Calculations on Cu4PdY (No. 160) (in the unit cell of YPdAu4) with DFT (PBEsol) yield a min. optical phonon freq. at Γ (imag. as negative) of -40.87 cm-1.